When the gas-phase dissociative ionization e⁻ + MgCp(CF3) → MgCp + CF3⁺ + 2 e⁻ is calculated with PBE0-D3(BJ)//ωB97X-D3(BJ) (remark: not checked against measurements), the thermochemical onset at 0 K is 11.83 eV. When a zero-bias (short-circuit) capacitor with Ir(110) contacts on both faces of a P42/nmc Hf0.5Zr0.5O2(100) layer (8 cation planes thick, ordered alloy, clamped to the polar phase's lattice, pseudocubic indices, fourfold axis in the plane along the polar phase's long axis, fcc Ir strained to fit the film, abrupt single-domain model, planes counted from an interface, mean of both sides) is calculated with r2SCAN+rVV10 (remark: not checked against measurements), the layer-resolved density of states at E_F for cation layer 1 is 0.0685 per eV per cation, the layer-resolved density of states at E_F for cation layer 2 is 0.0031 per eV per cation, the layer-resolved density of states at E_F for cation layer 3 is 0.00024 per eV per cation and the layer-resolved density of states at E_F for cation layer 4 is 1.95e-05 per eV per cation. When an O atom (bonded to 1 In, 1 Ga and 2 Zn; 3.82 Å from the defect) at an O vacancy holding one H (charge -1; as H on metal; the missing O was bonded to 1 In, 1 Ga and 1 Zn; nearest metals Zn at 1.5 Å, Ga at 1.8 Å, In at 2.0 Å, Ga at 2.7 Å and Zn at 3.5 Å) in amorphous phase of In-Ga-Zn-O with 2:1:1 cation stoichiometry is calculated with DFT (r2SCAN) (remark: such values missed their lab check; a learned potential made the glass; the structure isn't a minimum in HSE06; it may ionize in a larger cell; metals trap two of the electrons, and in HSE06 such forms are almost never as stable as charge +1), the electric quadrupole coupling constant C_Q of the O-17 nucleus is 4.10 MHz and the asymmetry η_Q of the quadrupole coupling tensor is 0.85. We ran rev-vdW-DF2 + harmonic transition-state theory on out-diffusion of hydrogen at the (0001) face of titanium (1.9 H atoms/nm², from the most stable subsurface site within 2.15 Å of the surface to the most stable surface site, tunneling neglected) (remark: this method missed its lab check; magnetic, but relaxed without spin) and found that its log₁₀(k/s⁻¹) at 200 °C is 9.3, its log₁₀(k/s⁻¹) at 300 °C is 10.0 and its log₁₀(k/s⁻¹) at 400 °C is 10.4. When the gas-phase formation of MoH2F4 and HF from MoHF5 and H2 by protonolysis is calculated with PW6B95-D3(BJ)//ωB97X-D3(BJ) (remark: the same calculation in ωB97M-V missed its lab check on transition metals' reaction enthalpies; a species has a lower, rearranged form), the enthalpy of reaction at 298 K is 43.5 kJ/mol. When a Ta atom (bonded to 5 Cl, and to N and 2 Ta of the surface) of intact adsorbed TaCl5 on distorted form of the adsorbate-free c-TaN(100) surface (θ = 0.65 nm⁻²) is calculated with r2SCAN ΔSCF on r2SCAN+rVV10 geometries (remark: not checked against measurements; the thin slab distorts; the surface is metastable, as it has a lower form; the slab is probably too thin, so it may be 0.4 eV off; less sure for a transition metal in a compound), the XPS chemical shift of Ta 4f7/2 vs. Ta bonded to 5 Cl in TaCl5(g) (adsorbate-free surface work function added) is -6.80 eV, the Ta 4f7/2 binding-energy shift excluding final-state relaxation, with the pre-adsorption surface work function added (reference: Ta bonded to 5 Cl in gas-phase TaCl5) is -3.52 eV and the final-state (FS) term of the Ta 4f7/2 CLS (ref. Ta bound to 5 Cl in TaCl5 gas, adsorbate-free surface WF added) is -3.28 eV. We ran transition-state theory on r2SCAN+rVV10 on the reaction Al-O + H2 → Al-H + H-O of one molecule with one Al-O bond in amorphous LaAlO3 (at one 1.76 Å bond picked for a low transition state, with the attacked Al bonded to 4 O, and the leaving O to 1 Al and 3 La at angles of 84°, 123° and 131° to the bond) (remark: not checked against measurements; a learned potential made the glass; other bonds change too; the search is unsure in glasses with a metal; the attacked bond doesn't fully break; a higher saddle may lie on the way; no tunnelling or back reaction) and found that its log10 of the reaction rate per bond in s⁻¹ at 400 °C, in equilibrium with the gas at 1 bar is -1.2 and its log10 of the reaction rate per bond in s⁻¹ at 900 °C, in equilibrium with the gas at 1 bar is 2.1. We ran r2SCAN+rVV10 on the added Co atom (originally bonded to 4 Cl) carrying 2 C2H5 (the surface has 2 Cl fewer) on CoCl2(10-14) with a single extra CoCl2 formula unit (periodic surface cell, 1.49 nm² in area) and found that its net Bader charge on the Co atom is 0.80 e, its total Bader charge on the ligands is -0.41 e, its outward shift of the Co atom is 0.08 Å, its length of the shortest bond between Co and a surface atom is 2.29 Å and its number of bonds still linking the Co atom to the surface is 2. When an ordered monolayer of the phosphonic acid C2H7O3P (R-PO(OH)2 → RPO3H* + ½ H2, R = ethyl) on bare Au(111) (4.58 molecules per nm², 1 per cell) is calculated with rev-vdW-DF2 (remark: not checked against measurements; without the herringbone reconstruction), the reaction energy per molecule relative to the uncoated surface and gas-phase molecules (negative = favorable) is -0.53 eV, the SAM formation energy per area vs the unfunctionalized surface and gas-phase precursor (favorable when negative) is -2.4 eV/nm² and the φ (uncoated substrate) is 5.44 eV. When the band of the Hf-O stretch of O bonded to two Al and Hf (mixed with the Al-O stretch of O bonded to two Al and Hf; one mode per cell) at the reacting site before the step O-HfCl3* + H2O → O-HfCl2(OH)* + HCl (earlier: HfCl4 binds at O-H and loses Cl as HCl) on hydroxyl-covered (0001) face of alpha-Al2O3 with 15.3 bridged OH groups/nm² (computational cell 1.4 nm² in area) is calculated with r2SCAN+rVV10, the average bond length for the stretching mode is 1.979 Å, the Cartesian interatomic force constant along the bond is 14.5 eV/Å² and the portion of the band attributable to the stated motion is 51 %. When a cobalt-for-oxygen substitution (Co_O) in tetragonal IrO2 [No. 136] is calculated with DFT (r2SCAN), the Bader charge on Co is 0.81 e, the Co magnetic moment is 2.01 μB, the defect relaxation volume is 6.3 Å3, the d_min(Co-O) is 1.99 Å and the d_min(Co-Ir) is 2.27 Å. We ran r2SCAN+rVV10 on r2SCAN geometries on the recoil ejection of CuBr from the surface of initially clean Cu(111) with 6.1 Br atoms added per nm² (kick along the outward normal to the group CuBr as a whole with ligands that it shared with its neighbours, which has 9 Cu-Cu and 2 Br-Cu bonds to the surface and whose Cu lies 2.03 Å below the highest atom, 0.66 nm² cell at 0 K) (remark: the same calculation in r2SCAN missed its lab check on differences between elements' cohesive energies) and found that its energy required to fully detach neutral CuBr without re-optimisation of either fragment is 5.24 eV. When La migration by the vacancy mechanism in PtAl2 [Fm-3m] (on Al's site, paired with a vacancy of Al, rich limits set by the pure elements or spontaneous vacancies, ignoring other compounds) is calculated with RPBE on r2SCAN geometries (remark: the same calculation in r2SCAN missed its lab check; may not be converged with the cell's size; diffusion in real samples may be far faster), the Q with thermal equilibrium vacancies (Pt-rich limit) is 0.84 eV and the Q with thermal equilibrium vacancies (Al-rich limit) is 2.16 eV. When the recoil ejection of Co from the surface of clean (0001)-oriented cobalt surface (one trajectory, outermost Co atom holding 9 Co-Co bonds to the surface given 8.514 eV at 50° from the outward surface normal, random unshadowed azimuth, cell area 0.63 nm², T = 0 K) is calculated with r2SCAN molecular dynamics, the restoring force on Co at 15.34 fs is -0.18 eV/Å, the restoring force on Co at 31.28 fs is -1.47 eV/Å, the restoring force on Co at 43.98 fs is 0.87 eV/Å, the restoring force on Co at 57.28 fs is 1.87 eV/Å, the restoring force on Co at 74.25 fs is 1.92 eV/Å and the restoring force on Co at 93.28 fs is 1.56 eV/Å. We ran LAK on r2SCAN geometries on an O atom (bonded to 2 Ga and 2 Zn; to 2 Ga and 1 Zn without the defect; 2.96 Å from the defect) at an O vacancy (charge 0; the missing O was bonded to 2 Ga and 1 Zn; nearest metals Ga at 1.6 Å, Zn at 1.7 Å, Ga at 2.8 Å, Zn at 3.0 Å and Ga at 3.2 Å) in non-crystalline Ga-Zn oxide of metal composition Ga:Zn = 1:1 (remark: such values missed their lab check; a learned potential made the glass) and found that its electric quadrupole coupling constant C_Q of the O-17 nucleus is 5.04 MHz. When the bimolecular gas-phase insertion step SiCl2 + MoBr4 → Mo(SiBrCl2)Br3 is calculated with r2SCAN-D4 on a saddle from the learned potential OrbMol-v2 (remark: not checked against measurements; DFT didn't confirm this saddle), the relative electronic energy of the TS of elementary step 2 of 2, triplet path, referenced to infinitely separated reactants is -98.3 kJ/mol.